Relaxed structures from a DFT study of the aqueous oxidation of the Ge-Ge bond of GeH3-GeH3 (a cluster model of germanium) by H2O2 with HF; 3 further explicit waters, its parts already together, one-step oxidation

They can include metastable forms and fragments. Learned potentials proposed many of the starting structures.

The reactants' complex (1 F, 2 Ge, 15 H and 5 O atoms, singlet), relaxed in B3LYP-D4 in a continuum of water:
23
pbc="F F F"
Ge 1.116 -2.516 1.821
Ge -0.995 -1.319 1.636
O 0.718 -1.322 -2.012
O 1.201 0.022 -2.178
F -1.935 2.593 -0.944
O -0.519 2.434 0.984
O -0.914 1.309 -3.116
O 1.701 1.151 0.297
H 2.309 -1.547 1.676
H 1.232 -3.588 0.718
H 1.229 -3.21 3.193
H -2.183 -2.266 1.898
H -1.061 -0.158 2.649
H -1.16 -0.727 0.219
H 0.292 -1.298 -1.134
H 1.549 0.723 -0.579
H 0.404 0.503 -2.561
H -1.328 2.509 -0.107
H -0.956 1.909 1.674
H -1.589 0.693 -3.441
H -1.328 1.76 -2.347
H 1.899 0.418 0.902
H 0.316 1.927 0.751

The products' complex (1 F, 2 Ge, 15 H and 5 O atoms, singlet), relaxed in B3LYP-D4 in a continuum of water:
23
pbc="F F F"
Ge -2.813 0.54 0.02
Ge -1.118 -2.212 -0.378
O -1.253 -0.417 -0.045
O 0.667 0.969 -1.563
F 2.405 -0.941 1.585
O 0.474 0.424 1.844
O 2.887 -0.645 -1.089
O 1.107 2.693 0.507
H -2.345 1.977 0.276
H -3.653 -0.03 1.174
H -3.503 0.363 -1.341
H -2.115 -2.534 -1.503
H -1.466 -2.938 0.931
H 0.343 -2.408 -0.796
H -0.198 0.077 1.195
H -0.044 0.472 -1.098
H 2.767 -0.821 -0.13
H 1.543 -0.332 1.713
H 0.707 1.322 1.483
H 1.462 0.394 -1.462
H 2.778 -1.509 -1.515
H 0.416 3.373 0.522
H 0.951 2.182 -0.33
